Relaxed structures from a DFT study of Si at the coincidence interface of Cu(111) with Ta-terminated rock-salt TaN(111)

They can include metastable forms and reference structures, such as a clean host or a free molecule. Learned potentials proposed many of the starting structures, and made any amorphous part.

A periodic cell (Cu90N27SiTa36), relaxed in r2SCAN with the first 31 atoms held:
154
Lattice="8.849 2.1896 0 -6.3207 6.5687 0 -0.1344 -0.0832 24.7872" pbc="T T T"
N 7.215 2.768 20.003
N 2.068 4.055 20.027
N 5.17 4.877 20.002
N -0.067 6.263 20.035
N 3.069 7.155 19.972
N 1.239 1.227 20.11
N 4.241 1.917 20.127
N -2.952 5.534 20.111
N -0.879 3.367 20.163
Ta 1.726 5.855 21.244
Ta 2.958 0.715 21.276
Ta 5.993 1.456 21.348
Ta 3.802 3.659 21.331
Ta 0.859 2.966 21.392
Ta -4.254 4.325 21.374
Ta -1.238 5.134 21.383
Ta -6.3 6.526 21.372
Ta -2.135 2.138 21.494
Cu 2.815 2.217 23.488
Cu 1.881 4.418 23.471
Cu -4.516 6.466 23.514
Cu 0.386 6.465 23.469
Cu 2.893 6.743 23.49
Cu -1.986 6.762 23.5
Cu 0.352 1.827 23.629
Cu 7.64 2.165 23.6
Cu 5.226 2.514 23.591
Cu -0.539 4.129 23.614
Cu -2.955 4.54 23.603
Cu 4.375 4.782 23.573
Cu -2.065 2.259 23.967
Cu 3.159 3.784 0.808
Cu -0.687 5.911 0.814
Cu 1.844 5.953 0.797
Cu 3.069 8.179 0.819
Cu 1.869 1.544 0.89
Cu 4.339 1.584 0.88
Cu 0.666 3.694 0.906
Cu -3.187 5.991 0.891
Cu 4.396 6.058 0.881
Cu 0.48 8.111 0.891
Cu -0.682 1.527 1.037
Cu -1.906 3.807 1.039
Cu 5.596 3.79 1.018
Cu 0.579 5.22 2.903
Cu 3.103 5.226 2.896
Cu 1.837 7.409 2.899
Cu 0.602 0.833 2.995
Cu 3.107 0.843 2.996
Cu -0.66 3.032 3.013
Cu 1.872 3.022 2.962
Cu 4.349 3.02 2.987
Cu 6.882 3.009 3.009
Cu -4.487 5.247 2.952
Cu 5.621 5.243 3.006
Cu -1.955 5.25 3
Cu -0.709 7.39 2.954
Cu -1.955 2.293 5.031
Cu 0.592 2.293 5.049
Cu 5.613 2.275 5.037
Cu 8.166 2.278 5.021
Cu -3.232 4.502 5.042
Cu -0.683 4.5 5.025
Cu 1.838 4.489 4.99
Cu 4.344 4.489 5.019
Cu 0.575 6.667 4.985
Cu 3.092 6.677 4.991
Cu 3.101 2.29 5.08
Cu -4.481 6.675 5.077
Cu -1.962 6.678 5.08
Cu 5.595 3.743 7.041
Cu -0.681 1.532 7.058
Cu -1.952 3.768 7.053
Cu 0.584 3.767 7.074
Cu 3.067 3.758 7.112
Cu -5.747 5.913 7.124
Cu 1.828 5.935 7.072
Cu -0.675 5.958 7.106
Cu 4.328 5.955 7.072
Cu 0.569 8.095 7.056
Cu 1.831 1.557 7.17
Cu 4.356 1.555 7.175
Cu -3.228 5.937 7.167
Cu -0.659 2.978 9.035
Cu 6.84 2.965 9.012
Cu 5.602 5.24 9.012
Cu 0.539 0.72 9.2
Cu 1.773 3.021 9.248
Cu 4.278 3.079 9.177
Cu -1.851 5.22 9.158
Cu 0.597 5.201 9.187
Cu 3.074 5.241 9.188
Cu 1.786 7.352 9.177
Cu 3.083 0.823 9.268
Cu -4.449 5.168 9.282
Cu -0.697 7.436 9.26
Cu -2.006 2.251 10.845
Cu -0.425 4.174 11.248
Cu -2.829 4.53 11.249
Cu 0.404 1.9 11.296
Cu 7.676 2.173 11.265
Cu 5.303 2.572 11.299
Cu 4.448 4.87 11.272
Si -4.37 6.53 11.316
Cu 2.88 2.285 11.358
Cu 1.995 4.507 11.376
Cu 0.469 6.495 11.38
Cu -1.909 6.8 11.373
Cu 2.997 6.855 11.37
Ta -1.925 2.358 13.31
Ta 0.233 0.172 13.435
Ta 6.014 1.524 13.534
Ta 1.021 3.077 13.536
Ta 3.907 3.706 13.514
Ta -4.074 4.552 13.467
Ta -1.128 5.264 13.516
Ta 3.1 0.872 13.576
Ta 1.832 5.964 13.655
N 5.698 3.352 14.643
N 3.651 5.49 14.735
N 1.474 7.81 14.712
N -0.322 1.823 14.761
N -2.391 3.974 14.752
N -4.506 6.193 14.838
N 0.42 4.64 14.911
N -1.61 6.888 14.941
N 2.627 2.503 14.95
Ta 2.267 4.349 16
Ta 0.226 6.494 16.012
Ta 4.48 2.172 16.145
Ta 7.242 2.801 16.138
Ta 5.23 4.931 16.137
Ta 3.024 7.119 16.148
Ta 1.244 1.203 16.211
Ta -0.871 3.367 16.201
Ta -2.944 5.555 16.207
N 3.117 0.87 17.186
N 1.022 3.059 17.263
N -1.099 5.266 17.257
N 3.766 3.779 17.446
N 1.723 5.862 17.519
N -0.292 7.971 17.484
N -0.028 -0.034 17.595
N -4.232 4.336 17.588
N -2.11 2.155 17.669
Ta -0.272 1.839 18.71
Ta 2.546 2.356 18.699
Ta 5.407 3.086 18.709
Ta -2.371 4.008 18.707
Ta 0.35 4.536 18.707
Ta -4.469 6.224 18.663
Ta -1.755 6.796 18.706
Ta 3.379 5.324 18.884
Ta 1.254 7.527 18.899

A periodic cell (Cu90N27SiTa36), relaxed in r2SCAN with the first 31 atoms held:
154
Lattice="8.849 2.1896 0 -6.3207 6.5687 0 -0.1344 -0.0832 24.7872" pbc="T T T"
N 7.215 2.768 20.003
N 2.068 4.055 20.027
N 5.17 4.877 20.002
N -0.067 6.263 20.035
N 3.069 7.155 19.972
N 1.239 1.227 20.11
N 4.241 1.917 20.127
N -2.952 5.534 20.111
N -0.879 3.367 20.163
Ta 1.726 5.855 21.244
Ta 2.958 0.715 21.276
Ta 5.993 1.456 21.348
Ta 3.802 3.659 21.331
Ta 0.859 2.966 21.392
Ta -4.254 4.325 21.374
Ta -1.238 5.134 21.383
Ta -6.3 6.526 21.372
Ta -2.135 2.138 21.494
Cu 2.815 2.217 23.488
Cu 1.881 4.418 23.471
Cu -4.516 6.466 23.514
Cu 0.386 6.465 23.469
Cu 2.893 6.743 23.49
Cu -1.986 6.762 23.5
Cu 0.352 1.827 23.629
Cu 7.64 2.165 23.6
Cu 5.226 2.514 23.591
Cu -0.539 4.129 23.614
Cu -2.955 4.54 23.603
Cu 4.375 4.782 23.573
Cu -2.065 2.259 23.967
Cu 3.169 3.787 0.806
Cu -0.677 5.917 0.818
Cu -5.772 5.994 0.819
Cu 1.854 5.958 0.798
Cu 1.878 1.549 0.889
Cu 4.35 1.588 0.882
Cu 0.676 3.699 0.904
Cu -3.177 5.996 0.889
Cu 4.406 6.063 0.879
Cu 0.491 8.116 0.895
Cu -0.673 1.534 1.036
Cu -1.895 3.812 1.038
Cu 5.605 3.794 1.019
Cu 0.595 5.227 2.905
Cu 3.121 5.232 2.893
Cu 1.853 7.414 2.902
Cu 0.619 0.84 2.994
Cu 3.124 0.851 2.996
Cu -0.644 3.041 3.013
Cu 1.889 3.03 2.96
Cu 4.367 3.026 2.989
Cu 6.899 3.019 3.009
Cu -4.469 5.255 2.95
Cu -1.937 5.258 3.001
Cu 5.637 5.251 3.006
Cu -0.692 7.399 2.96
Cu -1.933 2.308 5.033
Cu 0.618 2.304 5.043
Cu 5.64 2.29 5.042
Cu 8.186 2.287 5.019
Cu -3.208 4.514 5.044
Cu -0.661 4.511 5.03
Cu 1.862 4.502 4.988
Cu 4.367 4.498 5.018
Cu 0.595 6.676 4.995
Cu 3.118 6.684 4.985
Cu 3.125 2.301 5.079
Cu -4.457 6.687 5.076
Cu -1.937 6.689 5.082
Cu -0.651 1.553 7.047
Cu 5.623 3.767 7.048
Cu -1.925 3.788 7.061
Cu 0.619 3.78 7.065
Cu 3.094 3.772 7.11
Cu -5.721 5.926 7.109
Cu -0.652 5.972 7.127
Cu 1.863 5.951 7.072
Cu 4.36 5.961 7.071
Cu 0.595 8.108 7.067
Cu 1.865 1.57 7.173
Cu 4.39 1.573 7.172
Cu -3.199 5.954 7.168
Cu -0.616 3.018 9.024
Cu 6.882 2.996 9.001
Cu 5.648 5.275 9.039
Cu 0.574 0.739 9.181
Cu 4.317 3.12 9.167
Cu -4.442 5.171 9.25
Cu 0.65 5.205 9.181
Cu -1.838 5.253 9.19
Cu 3.111 5.25 9.193
Cu 1.835 7.373 9.179
Cu 3.129 0.835 9.268
Cu 1.815 3.011 9.257
Cu -0.664 7.465 9.291
Cu -1.917 2.268 10.844
Cu 7.758 2.175 11.241
Cu 0.473 1.901 11.291
Cu 5.378 2.596 11.272
Cu -0.354 4.162 11.264
Cu -2.762 4.547 11.296
Cu 4.512 4.884 11.286
Si -1.881 6.834 11.336
Cu 2.953 2.283 11.367
Cu 2.046 4.501 11.376
Cu -4.356 6.506 11.351
Cu 0.463 6.51 11.371
Cu 2.997 6.817 11.383
Ta -1.957 2.363 13.311
Ta 0.206 0.165 13.453
Ta 5.983 1.522 13.507
Ta 1.015 3.071 13.527
Ta 3.899 3.711 13.524
Ta -4.096 4.539 13.503
Ta -1.157 5.274 13.503
Ta 3.091 0.86 13.577
Ta 1.799 5.95 13.654
N -0.342 1.831 14.743
N 5.689 3.333 14.654
N 1.424 7.797 14.689
N -2.404 3.969 14.764
N 3.633 5.476 14.757
N -4.516 6.188 14.839
N 2.619 2.495 14.943
N 0.399 4.642 14.906
N -1.604 6.89 14.956
Ta 2.244 4.334 15.994
Ta 0.238 6.485 16.034
Ta 7.245 2.79 16.133
Ta 5.229 4.907 16.148
Ta 2.998 7.126 16.134
Ta 1.219 1.202 16.19
Ta 4.465 2.174 16.157
Ta -0.882 3.366 16.198
Ta -2.939 5.561 16.215
N 3.092 0.871 17.183
N 1.014 3.051 17.263
N -1.102 5.263 17.267
N 3.751 3.783 17.448
N 1.729 5.857 17.527
N -0.295 7.977 17.487
N -0.019 -0.038 17.601
N -4.247 4.339 17.564
N -2.105 2.147 17.67
Ta -0.272 1.836 18.712
Ta 2.547 2.358 18.699
Ta 5.396 3.092 18.709
Ta -2.379 4.005 18.702
Ta 0.35 4.533 18.707
Ta -4.464 6.22 18.665
Ta -1.762 6.8 18.703
Ta 3.377 5.327 18.882
Ta 1.252 7.531 18.905

A periodic cell (Cu90N27SiTa36), relaxed in r2SCAN with the first 31 atoms held:
154
Lattice="8.849 2.1896 0 -6.3207 6.5687 0 -0.1344 -0.0832 24.7872" pbc="T T T"
N 7.215 2.768 20.003
N 2.068 4.055 20.027
N 5.17 4.877 20.002
N -0.067 6.263 20.035
N 3.069 7.155 19.972
N 1.239 1.227 20.11
N 4.241 1.917 20.127
N -2.952 5.534 20.111
N -0.879 3.367 20.163
Ta 1.726 5.855 21.244
Ta 2.958 0.715 21.276
Ta 5.993 1.456 21.348
Ta 3.802 3.659 21.331
Ta 0.859 2.966 21.392
Ta -4.254 4.325 21.374
Ta -1.238 5.134 21.383
Ta -6.3 6.526 21.372
Ta -2.135 2.138 21.494
Cu 2.815 2.217 23.488
Cu 1.881 4.418 23.471
Cu -4.516 6.466 23.514
Cu 0.386 6.465 23.469
Cu 2.893 6.743 23.49
Cu -1.986 6.762 23.5
Cu 0.352 1.827 23.629
Cu 7.64 2.165 23.6
Cu 5.226 2.514 23.591
Cu -0.539 4.129 23.614
Cu -2.955 4.54 23.603
Cu 4.375 4.782 23.573
Cu -2.065 2.259 23.967
Cu 3.16 3.791 0.81
Cu -0.684 5.919 0.819
Cu 1.846 5.96 0.799
Cu 3.069 8.187 0.821
Cu 1.872 1.553 0.893
Cu 4.341 1.59 0.882
Cu 0.669 3.702 0.907
Cu -3.185 5.999 0.892
Cu 4.397 6.066 0.878
Cu 0.482 8.118 0.892
Cu -0.68 1.536 1.038
Cu -1.905 3.814 1.038
Cu 5.597 3.796 1.018
Cu 0.584 5.231 2.91
Cu 3.108 5.239 2.897
Cu 1.837 7.42 2.902
Cu 0.606 0.845 2.998
Cu 3.111 0.856 3.001
Cu -0.658 3.046 3.012
Cu 1.875 3.036 2.968
Cu 4.352 3.03 2.99
Cu 6.887 3.021 3.008
Cu -4.485 5.259 2.953
Cu -1.951 5.264 3.001
Cu 5.621 5.255 3.003
Cu -0.704 7.403 2.96
Cu -1.953 2.312 5.023
Cu 0.596 2.312 5.047
Cu 5.62 2.293 5.04
Cu 8.169 2.292 5.02
Cu -3.229 4.52 5.04
Cu -0.678 4.517 5.028
Cu 1.847 4.508 5.001
Cu 4.347 4.505 5.018
Cu 0.577 6.681 4.999
Cu 3.093 6.694 4.993
Cu 3.106 2.308 5.088
Cu -4.477 6.693 5.083
Cu -1.957 6.695 5.089
Cu -0.681 1.557 7.045
Cu -1.951 3.791 7.046
Cu 5.6 3.771 7.04
Cu 0.593 3.788 7.076
Cu 3.078 3.78 7.126
Cu -5.747 5.937 7.123
Cu -0.673 5.973 7.123
Cu 1.836 5.96 7.09
Cu 4.334 5.971 7.069
Cu 0.576 8.12 7.068
Cu 1.836 1.582 7.175
Cu 4.368 1.579 7.178
Cu -3.225 5.959 7.172
Cu -0.65 3.021 9.032
Cu 6.842 2.998 9.028
Cu 5.603 5.28 9.036
Cu 0.557 0.749 9.192
Cu 4.277 3.098 9.192
Cu 0.606 5.231 9.206
Cu -1.867 5.273 9.182
Cu 3.08 5.258 9.21
Cu 1.814 7.389 9.205
Cu 3.099 0.85 9.268
Cu 1.778 3.032 9.264
Cu -4.46 5.189 9.261
Cu -0.677 7.462 9.268
Si -1.972 2.297 10.764
Cu 0.409 1.929 11.303
Cu 7.71 2.21 11.283
Cu 5.339 2.611 11.316
Cu -0.397 4.199 11.271
Cu -2.805 4.553 11.287
Cu 4.48 4.9 11.309
Cu 2.914 2.303 11.364
Cu 2.016 4.513 11.39
Cu -4.398 6.546 11.358
Cu 0.484 6.524 11.397
Cu -1.885 6.819 11.37
Cu 2.982 6.843 11.393
Ta -1.95 2.337 13.232
Ta 0.213 0.154 13.48
Ta 1.022 3.064 13.544
Ta 3.903 3.694 13.54
Ta -4.095 4.546 13.505
Ta -1.147 5.264 13.527
Ta 3.103 0.87 13.558
Ta 5.994 1.516 13.561
Ta 1.812 5.942 13.67
N -0.348 1.831 14.739
N 5.703 3.357 14.656
N -2.391 3.947 14.735
N 1.453 7.797 14.721
N 3.638 5.473 14.755
N -4.491 6.206 14.819
N 2.623 2.485 14.947
N 0.398 4.623 14.905
N -1.625 6.884 14.946
Ta 2.245 4.326 15.981
Ta 0.21 6.476 15.993
Ta 7.246 2.809 16.139
Ta 5.234 4.93 16.143
Ta 3.058 7.151 16.135
Ta 1.236 1.204 16.189
Ta 4.467 2.163 16.16
Ta -0.875 3.363 16.198
Ta -2.947 5.548 16.192
N 3.101 0.859 17.183
N 1.021 3.05 17.267
N -1.106 5.268 17.259
N 3.755 3.788 17.437
N 1.737 5.874 17.493
N -0.281 7.966 17.474
N -0.025 -0.037 17.596
N -4.236 4.337 17.59
N -2.111 2.153 17.672
Ta -0.27 1.835 18.712
Ta 2.553 2.358 18.7
Ta 5.398 3.082 18.703
Ta -2.372 4.011 18.709
Ta 0.349 4.536 18.698
Ta -4.467 6.224 18.666
Ta -1.754 6.802 18.704
Ta 3.38 5.319 18.886
Ta 1.249 7.529 18.903

A periodic cell (Cu90N27SiTa36), relaxed in r2SCAN with the first 31 atoms held:
154
Lattice="8.849 2.1896 0 -6.3207 6.5687 0 -0.1344 -0.0832 24.7872" pbc="T T T"
N 7.215 2.768 20.003
N 2.068 4.055 20.027
N 5.17 4.877 20.002
N -0.067 6.263 20.035
N 3.069 7.155 19.972
N 1.239 1.227 20.11
N 4.241 1.917 20.127
N -2.952 5.534 20.111
N -0.879 3.367 20.163
Ta 1.726 5.855 21.244
Ta 2.958 0.715 21.276
Ta 5.993 1.456 21.348
Ta 3.802 3.659 21.331
Ta 0.859 2.966 21.392
Ta -4.254 4.325 21.374
Ta -1.238 5.134 21.383
Ta -6.3 6.526 21.372
Ta -2.135 2.138 21.494
Cu 2.815 2.217 23.488
Cu 1.881 4.418 23.471
Cu -4.516 6.466 23.514
Cu 0.386 6.465 23.469
Cu 2.893 6.743 23.49
Cu -1.986 6.762 23.5
Cu 0.352 1.827 23.629
Cu 7.64 2.165 23.6
Cu 5.226 2.514 23.591
Cu -0.539 4.129 23.614
Cu -2.955 4.54 23.603
Cu 4.375 4.782 23.573
Cu -2.065 2.259 23.967
Cu 3.156 3.794 0.809
Cu -0.688 5.923 0.816
Cu -5.784 6.003 0.817
Cu 1.843 5.965 0.797
Cu 1.867 1.557 0.891
Cu 4.337 1.595 0.88
Cu 0.664 3.707 0.909
Cu -3.188 6.003 0.889
Cu 4.394 6.07 0.876
Cu 0.478 8.123 0.892
Cu -0.683 1.54 1.038
Cu -1.907 3.818 1.037
Cu 5.593 3.802 1.018
Cu 0.577 5.239 2.908
Cu 3.101 5.244 2.894
Cu -4.491 5.267 2.946
Cu 1.833 7.428 2.897
Cu 0.6 0.853 2.996
Cu 3.105 0.863 2.996
Cu 1.868 3.042 2.965
Cu 4.346 3.038 2.988
Cu 6.878 3.029 3.009
Cu -0.665 3.051 3.014
Cu -1.956 5.269 2.998
Cu 5.616 5.264 3.004
Cu -0.713 7.411 2.956
Cu -1.964 2.321 5.031
Cu 0.586 2.321 5.049
Cu 5.611 2.304 5.043
Cu 8.161 2.304 5.017
Cu -3.237 4.532 5.037
Cu -0.685 4.524 5.028
Cu 1.837 4.516 4.997
Cu 4.339 4.513 5.018
Cu 0.568 6.695 4.988
Cu 3.087 6.701 4.981
Cu 3.096 2.317 5.081
Cu -4.485 6.703 5.075
Cu -1.966 6.705 5.08
Cu -1.965 3.806 7.047
Cu -0.694 1.567 7.051
Cu 0.588 3.797 7.078
Cu 3.063 3.786 7.127
Cu 5.583 3.781 7.053
Cu -5.754 5.944 7.109
Cu -0.683 5.989 7.11
Cu 1.823 5.974 7.071
Cu 4.322 5.984 7.058
Cu 0.567 8.132 7.065
Cu 1.823 1.59 7.17
Cu 4.354 1.591 7.171
Cu -3.234 5.976 7.169
Cu -0.674 3.039 9.011
Cu 6.819 3.019 9.021
Cu 5.588 5.294 9.02
Cu 0.508 0.757 9.175
Cu 4.271 3.117 9.201
Cu 0.597 5.239 9.187
Cu -1.876 5.277 9.171
Cu 3.069 5.295 9.179
Cu 1.8 7.402 9.185
Cu 3.089 0.868 9.265
Cu 1.762 3.026 9.284
Cu -4.465 5.212 9.254
Cu -0.676 7.47 9.255
Cu -1.982 2.327 10.839
Cu -0.41 4.227 11.243
Cu 0.411 1.952 11.279
Cu 7.709 2.223 11.255
Si 2.892 2.291 11.322
Cu 5.322 2.631 11.317
Cu -2.816 4.597 11.276
Cu 4.476 4.939 11.28
Cu 2.021 4.492 11.364
Cu 0.488 6.533 11.389
Cu -4.399 6.568 11.356
Cu -1.879 6.855 11.359
Cu 2.973 6.856 11.38
Ta -1.955 2.336 13.309
Ta 0.201 0.158 13.461
Ta 1.017 3.063 13.522
Ta 3.896 3.681 13.485
Ta -4.096 4.533 13.483
Ta -1.144 5.263 13.508
Ta 3.105 0.865 13.567
Ta 6.011 1.521 13.554
Ta 1.819 5.929 13.663
N -0.333 1.822 14.749
N 5.676 3.342 14.668
N -2.394 3.961 14.736
N 3.639 5.454 14.749
N 1.457 7.794 14.72
N -4.503 6.197 14.813
N 0.407 4.619 14.898
N -1.615 6.881 14.942
N 2.63 2.506 14.951
Ta 2.245 4.351 16.005
Ta 0.218 6.469 15.998
Ta 7.246 2.804 16.149
Ta 5.235 4.932 16.142
Ta 3.048 7.138 16.139
Ta 1.237 1.196 16.194
Ta 4.478 2.161 16.167
Ta -0.875 3.356 16.19
Ta -2.949 5.543 16.186
N 3.104 0.856 17.178
N 1.017 3.048 17.262
N -1.106 5.26 17.252
N 3.764 3.788 17.439
N 1.731 5.873 17.512
N -0.278 7.96 17.477
N -0.023 -0.036 17.598
N -4.235 4.338 17.592
N -2.109 2.157 17.676
Ta -0.271 1.841 18.713
Ta 2.55 2.355 18.695
Ta 5.404 3.08 18.702
Ta -2.371 4.012 18.708
Ta 0.349 4.536 18.701
Ta -4.466 6.226 18.665
Ta -1.752 6.8 18.7
Ta 3.38 5.321 18.889
Ta 1.254 7.525 18.9

A periodic cell (Cu90N27SiTa36), relaxed in r2SCAN with the first 31 atoms held:
154
Lattice="8.849 2.1896 0 -6.3207 6.5687 0 -0.1344 -0.0832 24.7872" pbc="T T T"
N 7.215 2.768 20.003
N 2.068 4.055 20.027
N 5.17 4.877 20.002
N -0.067 6.263 20.035
N 3.069 7.155 19.972
N 1.239 1.227 20.11
N 4.241 1.917 20.127
N -2.952 5.534 20.111
N -0.879 3.367 20.163
Ta 1.726 5.855 21.244
Ta 2.958 0.715 21.276
Ta 5.993 1.456 21.348
Ta 3.802 3.659 21.331
Ta 0.859 2.966 21.392
Ta -4.254 4.325 21.374
Ta -1.238 5.134 21.383
Ta -6.3 6.526 21.372
Ta -2.135 2.138 21.494
Cu 2.815 2.217 23.488
Cu 1.881 4.418 23.471
Cu -4.516 6.466 23.514
Cu 0.386 6.465 23.469
Cu 2.893 6.743 23.49
Cu -1.986 6.762 23.5
Cu 0.352 1.827 23.629
Cu 7.64 2.165 23.6
Cu 5.226 2.514 23.591
Cu -0.539 4.129 23.614
Cu -2.955 4.54 23.603
Cu 4.375 4.782 23.573
Cu -2.065 2.259 23.967
Cu 3.148 3.789 0.812
Cu -0.696 5.915 0.816
Cu 1.835 5.958 0.798
Cu 3.059 8.185 0.82
Cu 1.86 1.55 0.892
Cu 4.329 1.588 0.879
Cu 0.656 3.698 0.909
Cu -3.196 5.995 0.891
Cu 4.385 6.062 0.88
Cu 0.469 8.117 0.887
Cu -0.69 1.532 1.038
Cu -1.917 3.81 1.039
Cu 5.586 3.795 1.016
Cu 0.564 5.226 2.906
Cu 3.088 5.236 2.899
Cu 1.819 7.418 2.896
Cu 0.588 0.84 2.999
Cu 3.091 0.852 2.998
Cu -0.676 3.04 3.014
Cu 1.856 3.03 2.969
Cu 4.332 3.026 2.986
Cu 6.868 3.017 3.006
Cu 5.603 5.25 3.004
Cu -4.503 5.256 2.952
Cu -1.97 5.256 3.001
Cu -0.724 7.399 2.953
Cu -1.977 2.305 5.029
Cu 5.596 2.289 5.035
Cu 8.144 2.289 5.021
Cu -3.254 4.512 5.04
Cu -0.703 4.508 5.03
Cu 1.818 4.5 4.998
Cu 4.32 4.498 5.015
Cu 0.552 6.675 4.984
Cu 3.066 6.695 4.989
Cu 0.57 2.304 5.052
Cu 3.079 2.301 5.087
Cu -4.504 6.686 5.082
Cu -1.983 6.691 5.078
Cu 5.565 3.764 7.04
Cu -0.712 1.545 7.059
Cu -1.985 3.781 7.051
Cu 0.56 3.776 7.079
Cu 3.043 3.769 7.124
Cu -5.776 5.942 7.141
Cu -0.705 5.968 7.109
Cu 1.804 5.951 7.076
Cu 4.292 5.967 7.054
Cu 0.546 8.1 7.051
Cu 1.804 1.57 7.179
Cu 4.34 1.574 7.173
Cu -3.253 5.954 7.162
Cu -0.707 3.01 9.024
Cu 6.784 2.965 8.995
Cu 5.555 5.269 9.009
Cu 0.507 0.775 9.247
Cu 4.247 3.097 9.195
Cu -4.492 5.18 9.242
Cu -1.898 5.244 9.165
Cu 0.565 5.229 9.19
Cu 3.037 5.248 9.201
Cu 1.782 7.377 9.188
Cu 3.081 0.836 9.261
Cu 1.736 3.025 9.261
Cu -0.712 7.439 9.26
Cu -2.046 2.249 10.822
Cu -0.432 4.155 11.247
Cu -2.854 4.539 11.25
Si 0.332 1.913 11.317
Cu 7.71 2.191 11.267
Cu 5.29 2.539 11.304
Cu 4.434 4.863 11.278
Cu -4.439 6.551 11.344
Cu 2.84 2.298 11.364
Cu 1.984 4.535 11.387
Cu 0.447 6.509 11.389
Cu -1.929 6.791 11.371
Cu 2.969 6.824 11.384
Ta -1.907 2.343 13.293
Ta 0.217 0.171 13.476
Ta 1.026 3.054 13.531
Ta 3.907 3.689 13.513
Ta -4.079 4.557 13.472
Ta -1.123 5.253 13.517
Ta 3.115 0.867 13.571
Ta 6.026 1.523 13.553
Ta 1.823 5.952 13.67
N 5.7 3.364 14.645
N -2.384 3.961 14.742
N 3.654 5.469 14.707
N 1.478 7.806 14.749
N -0.324 1.818 14.792
N -4.491 6.202 14.827
N 0.425 4.628 14.922
N -1.619 6.88 14.934
N 2.634 2.498 14.956
Ta 2.278 4.345 15.996
Ta 0.204 6.491 15.995
Ta 5.22 4.944 16.136
Ta 3.074 7.115 16.136
Ta 1.266 1.209 16.222
Ta 4.483 2.166 16.15
Ta 7.212 2.8 16.151
Ta -0.869 3.367 16.211
Ta -2.95 5.541 16.192
N 3.129 0.857 17.191
N 1.028 3.061 17.269
N -1.103 5.268 17.257
N 3.768 3.774 17.451
N 1.731 5.874 17.497
N -0.29 7.958 17.488
N -0.03 -0.042 17.571
N -4.225 4.336 17.611
N -2.116 2.161 17.669
Ta -0.272 1.834 18.706
Ta 2.547 2.352 18.703
Ta 5.412 3.081 18.708
Ta -2.365 4.01 18.711
Ta 0.353 4.538 18.703
Ta -4.476 6.225 18.662
Ta -1.753 6.794 18.712
Ta 3.38 5.321 18.888
Ta 1.257 7.525 18.899
